Simulation summary

Q: What does PET-OMat-S (machine-learned potential) give for Mn8FeCoPt6 (space group Fmmm) (remark: not the ground state)?
A: The Hill shear modulus is 53.60 GPa, the isotropic Young's modulus in the Voigt–Reuss–Hill (VRH) scheme is 138.1 GPa, the highest phonon frequency at q = 0 for the cell used in the calculation is 261.2 1/cm, the ΔE_mix vs. Pmmm Mn4FePt3 and Pmmm Mn4CoPt3 is 1.872 meV atom⁻¹, the Poisson's ratio (Voigt–Reuss–Hill average) is 0.289 and the speed of sound (longitudinal, polycrystalline) is 3.804 km s⁻¹.

Task: estimate the DFT (LDA) result for the (110) facet of In3Ga2Te5 (space group I4/mmm, no. 139) (t_film = 12.1 Å) (remark: doubtful: it includes the strain energy of another functional's geometry).
Answer: surface energy σ 0.35 J m-2

Q: What does vdW-DF2 give for a neutral O interstitial in Ti3PtSe6 (space group R-3) (30-atom cell) (remark: doubtful: the average over energy may be far from the value at the Fermi level itself, and can even change the other way)?
A: The density of electronic states g(E) within roughly 0.4 eV on either side of the Fermi level is 0.555 states/eV per atom.

Q: What does DFT-PBEsol give for a neutral P vacancy (site 2 of 5) in Ga5Al3P8 (space group Pmm2) (32-atom cell) (remark: doubtful: the moment doesn't fit the electron count, so bands are partly filled on this k-mesh)?
A: The calculated widest gap in the density of states around E_F is 0.384 eV and the calculated energy of the lowest unoccupied state relative to the highest occupied state is 0.000 eV.

Task: estimate the r²SCAN+SOC result for a neutral Cd-on-Hg antisite (next to 3 S and 1 Se) in CdHgSSe (space group Cm) (32-atom cell, from the pure elements) (remark: doubtful: it includes the strain energy of another functional's geometry).
Answer: formation enthalpy -1.09 eV

Task: estimate the DFT-r2SCAN result for the (10-10) facet of MgIn2 (space group P-62m, no. 189) (t_film = 14.5 Å).
Answer: calculated energy band gap 0.00 eV

Task: estimate the DFT-HSE06 result for a neutral Mo vacancy defect (Vac_Mo) in WMoPt2 (space group P4/mmm, no. 123) (relative to the pure elements, supercell of 32 atoms) (remark: doubtful: it includes the strain energy of another functional's geometry).
Answer: formation enthalpy 1.82 eV

Task: estimate the rVV10 result for a Si atom occupying a Bi lattice site (Si_Bi) (next to 3 Bi) in sulphotsumoite (Bi3Te2S) (1 out of 18) (remark: doubtful: the moment doesn't fit the electron count, so bands are partly filled on this k-mesh).
Answer: calculated energy of the lowest unoccupied state relative to the highest occupied state 0.000 eV

Q: What does SevenNet-l3i5 (machine-learned potential) give for Zr4C2O (space group C2/m)?
A: The E_f is -1.28 eV atom⁻¹.

Task: estimate the DFT-r2SCAN result for the (10-10) surface of Y3PtGa3Sn2 (space group P-62m) (6.3 Å film) (remark: doubtful).
Answer: density of electronic states g(E) within roughly 0.2 eV on either side of the Fermi level 0.426 states/eV per atom

Task: estimate the DFT-r2SCAN result for a neutral N vacancy (next to 1 Ga) in In2Ga2N3As (space group R3m) (32-atom cell).
Answer: displacement d_max of the most displaced host atom 0.434 Å

Q: What does DFT-HSE06 give for the (0001) surface of YLuO3 (space group R-3) (5.0 Å film)?
A: The E_vac − E_VBM is 4.06 eV.

Q: What does DFT-r2SCAN give for the (100) facet of YCoSb2 (space group P4/nmm, no. 129) (t_film = 8.5 Å)?
A: The density of electronic states g(E) within roughly 0.2 eV on either side of the Fermi level is 0.381 states/eV per atom, the spin polarization near E_F is 15.67 % and the largest single-site spin moment (m_max) is 1.338 μB.

Task: estimate the DFT-PBEsol result for a neutral O vacancy defect (Va_O) (site 1 of 2) in Mo2VO6 (space group P42/mnm, no. 136) (36 atoms per supercell).
Answer: density of electronic states g(E) within roughly 0.4 eV on either side of the Fermi level 0.534 states/eV per atom, spin polarization near E_F 20.68 %, net spin magnetisation per cell 3.98 μB and largest single-site spin moment (m_max) 0.811 μB

Task: estimate the r²SCAN+SOC result for the (100) facet of WRu4Al3 (space group I4/mmm, no. 139) (t_film = 10.6 Å).
Answer: density of electronic states g(E) within roughly 0.2 eV on either side of the Fermi level 0.516 states/eV per atom

Task: estimate the DFT-HSE06 result for the (11-20) surface of V4AuSiC2 (space group P-6m2) (7.3 Å film).
Answer: WF 4.03 eV